Computed values

| crystal | system | method | remark | diffusivity activation energy (Ea) [eV] |
|---|---|---|---|---|
| an extra C atom in amorphous Ti35Al15N50 | in one cell, at the highest saddle of the easiest endless path, with nearby atoms N 1.81, Ti 2.00, Ti 2.02, Ti 2.06, Ti 2.19, Ti 2.24 Å away, without zero-point energy | RPBE on rescaled r2SCAN geometries | not checked against measurements; a site's energy may be too low, if the glass itself settled; a most stable site has a host atom moved to another place, and a lower one may have been missed; an unconverged hop may be higher; for H in metallic glasses such barriers are mostly above the measured ones; a learned potential made the glass | 3.22 |
| added carbon atom in amorphous W4N | in one cell, at the highest saddle of the easiest endless path, with nearby atoms W 1.94, W 1.96, W 2.22, W 2.28, W 2.30 Å away, without zero-point energy | RPBE on rescaled r2SCAN geometries | not checked against measurements; the glass itself settled at a site, which makes this unsure; a cell of the glass isn't fully settled; the settled glass's own saddles weren't calculated, which makes the barrier unsure; a most stable site has a host atom moved to another place, and a lower one may have been missed; for H in metallic glasses such barriers are mostly above the measured ones; a learned potential made the glass | 2.35 |
| an extra F atom in amorphous Mo2C | in one cell, at the highest saddle of the easiest endless path, with nearby atoms Mo 2.04, Mo 2.06, Mo 2.24, Mo 2.36, Mo 2.49 Å away, without zero-point energy | r2SCAN | not checked against measurements; a site's energy may be too low, if the glass itself settled; a most stable site has a host atom moved to another place, and a lower one may have been missed; an unconverged hop may be higher; for H in metallic glasses such barriers are mostly above the measured ones; a learned potential made the glass | 2.09 |
| added boron atom in amorphous Ti35Al15N50 | mean over sampled cells, zero-point vibrations neglected | r2SCAN | not checked against measurements; the glass itself settled at a site, which makes this unsure; the glass itself settled at a saddle, which makes this unsure; a most stable site has a host atom moved to another place, and a lower one may have been missed; a site's energy may be too low, if the glass itself settled; a cell of the glass isn't fully settled; the settled glass's own saddles weren't calculated, which makes the barrier unsure; for H in metallic glasses such barriers are mostly above the measured ones; a learned potential made the glass | 3.03 |
| an extra B atom in amorphous Ti60Ni40 | in one cell, at the highest saddle of the easiest endless path, with nearby atoms Ni 1.90, Ni 1.92, Ti 2.19, Ti 2.31, Ti 2.40, Ti 2.41 Å away, without zero-point energy | r2SCAN | not checked against measurements; a site's energy may be too low, if the glass itself settled; a most stable site has a host atom moved to another place, and a lower one may have been missed; a learned potential made the glass | 1.68 |